First-principles data

Q: What does DFT-r2SCAN give for B2Co7Sc3 (space group R-3m, No. 166)?
A: The net magnetic moment is 0.00 μB/atom.

Task: estimate the r2SCAN+rVV10 result for O8Ti3Zn2 (space group P63mc, No. 186).
Answer: net magnetic moment 0.00 μB/atom

Q: What does HSEsol give for O5PbSr4 (space group I4, No. 79)?
A: The net magnetic moment is 0.00 μB/atom.

Q: What does DFT-r2SCAN give for IrOs (space group R-3m, No. 166)?
A: The net magnetic moment is 0.00 μB/atom.

Task: estimate the DFT-r2SCAN result for Na22Sb7S31 (space group P2) (remark: the magnetic order is undecided).
Answer: net magnetic moment 0.00 μB/atom

Q: What does DFT-r2SCAN give for Fe2NiRu (space group Fm-3m, No. 225)?
A: The net magnetic moment is 0.00 μB/atom.

Task: estimate the revTPSS result for NiRuW2 (space group Pmmn, No. 59).
Answer: net magnetic moment 0.00 μB/atom

Q: What does DFT-r2SCAN give for SrIr3Ge3 (space group I4/mmm)?
A: The net magnetic moment is 0.00 μB/atom.

Q: What does DFT-r2SCAN give for ordered Lu6Zr5Ge0.5Si0.5O21 (space group P1, No. 1)?
A: The net magnetic moment is 0.00 μB/atom.

Task: estimate the r2SCANh result for CaMg15Ge16AsN31 (space group P1).
Answer: net magnetic moment 0.00 μB/atom

Q: What does DFT-r2SCAN give for CaCdF6Rb2 (space group Pmc21, No. 26)?
A: The net magnetic moment is 0.00 μB/atom.

Task: estimate the DFT-r2SCAN result for Ir15Mo5Os4 (space group C2/m, No. 12).
Answer: net magnetic moment 0.00 μB/atom

Q: What does DFT-r2SCAN give for CaO12W2Y4 (space group C2/m, No. 12)?
A: The net magnetic moment is 0.00 μB/atom.

Task: estimate the r2SCAN+rVV10 result for Mg5TeSe2S2 (space group I-4m2).
Answer: net magnetic moment 0.00 μB/atom

Q: What does DFT-PBEsol give for Al2LaN3 (space group Cmc21, No. 36)?
A: The net magnetic moment is 0.00 μB/atom.

Task: estimate the r2SCAN+U+rVV10 result for CuTcO4 (space group Pbcn).
Answer: net magnetic moment 0.00 μB/atom

Q: What does DFT-r2SCAN give for GaO6Tm3 (space group Cmc21, No. 36) (remark: 4f moments left out)?
A: The net magnetic moment is 0.00 μB/atom.

Q: What does r2SCAN+rVV10 give for CdFIn3O5 (space group I212121, No. 24)?
A: The net magnetic moment is 0.00 μB/atom.

Q: What does DFT-r2SCAN give for BaLa3Ga4 (space group Pmmn)?
A: The net magnetic moment is 0.09 μB/atom.

Q: What does DFT-r2SCAN give for Cu3Ga (space group Pmmn, No. 59)?
A: The net magnetic moment is 0.00 μB/atom.

Task: estimate the DFT-r2SCAN result for Mg3Sc4Si2 (space group P2/m, No. 10) (remark: the magnetic order is undecided).
Answer: net magnetic moment 0.02 μB/atom

Q: What does DFT-r2SCAN give for Al8Ba3O16Ra (space group P-31m, No. 162)?
A: The net magnetic moment is 0.00 μB/atom.

Task: estimate the r2SCAN+rVV10 result for Cl4GeRb2 (space group Pnma, No. 62).
Answer: net magnetic moment 0.00 μB/atom

Q: What does DFT-r2SCAN give for Cu3Ir (space group P4/nmm, No. 129)?
A: The net magnetic moment is 0.00 μB/atom.

Task: estimate the DFT-r2SCAN result for Bi5NiPd10Te7 (space group P3m1).
Answer: net magnetic moment 0.00 μB/atom

Task: estimate the r2SCAN+rVV10 result for In2O5Si (space group Pnnm, No. 58).
Answer: net magnetic moment 0.00 μB/atom

Q: What does DFT-r2SCAN give for Pt3Sb4Zr3 (space group I-43d, No. 220)?
A: The net magnetic moment is 0.00 μB/atom.

Task: estimate the DFT-HSE06 result for CaO4Rb2Sn (space group I-4, No. 82).
Answer: net magnetic moment 0.00 μB/atom

Task: estimate the r2SCAN+U result for Mn7O8 (space group Fm-3m, No. 225) (remark: the magnetic order is undecided).
Answer: net magnetic moment 0.20 μB/atom

Task: estimate the r2SCANh result for Fe3NiO8Zn2 (space group C2/m, No. 12).
Answer: net magnetic moment 0.00 μB/atom

Q: What does r2SCAN+U give for INiO6Rb (space group P312, No. 149)?
A: The net magnetic moment is 0.00 μB/atom.

Q: What does r2SCAN+rVV10 give for Al4As10Cs3Ga9 (space group Pm-3, No. 200)?
A: The net magnetic moment is 0.00 μB/atom.